Computed values

cubic MgS(100) on top of cubic Lu₂O₃(100)
functional: r2SCAN+rVV10
work of separation: 0.988 J/m²
minimum atom–atom distance between film and substrate: 1.86 Å
dipole-induced potential shift at the interface: -0.755 eV

Fm-3m K2Pt(111) on P-4m2 InGaSb2(100) [zincblende (110)]
functional: r2SCAN+rVV10
work of separation: 0.462 J/m²
minimum atom–atom distance between film and substrate: 2.56 Å
dipole-induced potential shift at the interface: -2.25 eV